Ba6Ag5Ge (Immm) by r2SCAN -> interband ε2 (0.5 eV) 35, interband ε2 (0.75 eV) 26, interband ε2 (1 eV) 27, interband ε2 (1.25 eV) 16, interband ε2 (1.5 eV) 11, interband ε2 (2 eV) 7.2
Ca2IrPd3Sn4 (P-4m2) by r2SCAN -> interband ε2 (3 eV) 5.5, interband ε2 (5 eV) 6.7
LaAu2Ge3 (I4/mmm) by r2SCAN -> interband ε2 (3 eV) 14, interband ε2 (5 eV) 7.4
Sr2AuIn2 (Amm2) by r2SCAN -> interband ε2 (3 eV) 8.5, interband ε2 (5 eV) 4.5
Ca2Pd5Zn5 (Pmmm) by r2SCAN -> interband ε2 (0.5 eV) 77, interband ε2 (0.75 eV) 50, interband ε2 (1 eV) 39, interband ε2 (1.25 eV) 23, interband ε2 (1.5 eV) 19, interband ε2 (2 eV) 12
YNiSi3 (Cmmm) by r2SCAN -> interband ε2 (3 eV) 16, interband ε2 (5 eV) 12
Y4CuZn2Al (R-3m) by r2SCAN -> interband ε2 (0.5 eV) 37, interband ε2 (0.75 eV) 15, interband ε2 (1 eV) 10, interband ε2 (1.25 eV) 14, interband ε2 (1.5 eV) 19, interband ε2 (2 eV) 17
Sc2SnC (P6_3/mmc) by r2SCAN -> interband ε2 (0.5 eV) 0.83, interband ε2 (0.75 eV) 4.0, interband ε2 (1 eV) 11, interband ε2 (1.25 eV) 18, interband ε2 (1.5 eV) 24, interband ε2 (2 eV) 17
Tl2PdSe2 (Pbam) by r2SCAN+rVV10 -> interband ε2 (0.5 eV) 0.30, interband ε2 (0.75 eV) 2.6, interband ε2 (1 eV) 14, interband ε2 (1.25 eV) 20, interband ε2 (1.5 eV) 22, interband ε2 (2 eV) 15
MgRhBi2 (P-3m1) by r2SCAN -> interband ε2 (0.5 eV) 35, interband ε2 (0.75 eV) 28, interband ε2 (1 eV) 30, interband ε2 (1.25 eV) 33, interband ε2 (1.5 eV) 33, interband ε2 (2 eV) 22
NiIr2 (P-3m1) by r2SCAN -> interband ε2 (0.5 eV) 200, interband ε2 (0.75 eV) 127, interband ε2 (1 eV) 79, interband ε2 (1.25 eV) 47, interband ε2 (1.5 eV) 36, interband ε2 (2 eV) 25
Cu8In3Sn (P3m1) by r2SCAN -> interband ε2 (3 eV) 11, interband ε2 (5 eV) 6.6